Computed values

* Hf₂ZnCaN₄ (No. 63), substitutional Li impurity at the Zn site, 1 in 4: HSE06 hybrid DFT calculated maximum bandgap in the neighbourhood of the Fermi energy 1.532 eV, calculated energy gap between occupied and unoccupied states 0.000 eV
* HgSn₂Pb₃Te₆ (No. 6), substitutional Ga impurity at the Pb site (site 2 of 3), 1 in 6: r2SCAN+rVV10 density of electronic states g(E) within roughly 0.4 eV on either side of the Fermi level 0.283 states/eV per atom
* Al₃NiY₃ (No. 2): vdW-DF-cx density of electronic states g(E) within roughly 0.4 eV on either side of the Fermi level 0.851 states/eV per atom
* TiHfTe₄ (No. 164), substitutional As impurity at the Te site (site 2 of 4), 1 in 24: mBEEF density of electronic states g(E) within roughly 0.4 eV on either side of the Fermi level 0.320 states/eV per atom